Computed values

Within our DFT code (r2SCAN), GaP:Be (28% GaAs, [Be] = 10^17 cm⁻³, growth temperature 900 °C, anion share 0) is found to have a log₁₀ of the hole density in cm⁻³ of 16.98, an EA − EV of 0.0339 eV and a supersaturation Δμ of -0.963 eV.
WAl (P4/nmm, No. 129) was studied in DFT (PBE), where its volumetric mass density equals 11.22 g/cm^3, its energy relative to competing phases equals 22 meV/atom, its cohesive energy Ec equals 6.01 eV/atom and its density of states at the Fermi level equals 0.45 per eV per atom.
antimony-doped silicon (7.5×10¹⁴ cm⁻³) at a strain of −0.1% was studied in effective-mass theory with HSE06 parameters and dopant level, in ionisation statistics, where its T_freeze-out equals 58.0 K.
Within VASP (mBJ), 0.95 µm of AlGaAs2, doped to 1e15 cm⁻³ is found to have a breakdown voltage (BV) of 39.9 V, an electron ionization threshold energy of 3.13 eV and an electron drift velocity vd at breakdown of 0.521 10⁷ cm/s.
DyOs2SiC (Cmcm, No. 63) was studied in r2SCAN meta-GGA (remark: 4f moments left out), where its net spin moment equals 0.00 μB per atom.
LaRhPb (P-62m, No. 189) was studied in DFT (PBE), where its net spin moment equals 0.00 μB per atom.
CsLaBe4N4 (P4/mcc) was studied in r2SCAN+rVV10, where its ΔHf equals -1.00 eV/atom.
Within VASP (PBEsol with hybrid band edges), nitrogen-doped ZnSe with a dopant concentration of 10^19.55 cm⁻³, grown at 700 °C with anion share 0 and a hydrogen partial pressure of 10^0 bar is found to have a log₁₀ of the hole density in cm⁻³ of 15.15 and a log₁₀ of the charge carried by compensating defects in e per cm³ of 17.27.
Within VASP (PBEsol), ZnTe with a ZnSe content of 11%, doped with 10^17.3 Li atoms/cm³ and 10^20.2 Al atoms/cm³, after growth at 1000 °C with anion share 0.8 is found to have a log₁₀ of the hole density in cm⁻³ of 19.12, an EA − EV of 0.0488 eV, a log₁₀ of the solubility C_sol in cm⁻³ of 21.12 and a supersaturation Δμ of -0.186 eV.
KTiO2 (R-3m, No. 166) was studied in DFT (PBE), where its max. atomic moment equals 0.65 μ_B, its magnetisation μ0M equals 0.00 T, its absolute spin polarisation at the Fermi level equals 0.0 % and its energy by which FM order is favored over the best competing order equals -4 meV per magnetic atom.
Within r2SCAN meta-GGA, ErMn2Ge2 (I4/mmm, No. 139) is found to have a volumetric mass density of 7.89 g/cm^3 and a density of states at the Fermi level of 0.56 per eV per atom.
Within r2SCAN meta-GGA, Cl|Ge5Si1|NC at −3% strain with 6×10¹² electrons per cm² is found to have a gate voltage Vg of -0.116 V and a capacitive equivalent oxide thickness (CET) of 1.66 nm.
Within r2SCAN+rVV10, SrCa3O4 (Cmmm, No. 65) is found to have an average volume per atom of 14.5 Å³/atom.
Within DFT (PBE), BaLa2Au3Si3 (P-6m2, No. 187) is found to have a volumetric mass density of 8.10 g/cm^3, an energy relative to competing phases of 2 meV/atom, a cohesive energy Ec of 4.47 eV/atom and a density of states at the Fermi level of 0.29 per eV per atom.
Lu2Ru (I4/mcm) was studied in DFT (PBE), where its theoretical band gap equals 0.00 eV.
Within r2SCAN meta-GGA, PuRhBi (F-43m) is found to have an average volume per atom of 24.9 Å³/atom.